DFT results

W substituting for Ni at the coincidence interface of NiAl(110) with two sheets of graphene, one solute atom per 1.04 nm², matched at 9:20 surface cells, rotated by 30°, graphene strained by 0.8% and -1.2% / r²SCAN+rVV10 (remark: not checked against measurements; an idealized interface, with no sites tried inside the graphene) / bulk-to-free-surface segregation energy of a substitutional solute, bulk NiAl to NiAl fracture surface (negative ⇒ segregation favoured) -0.08 eV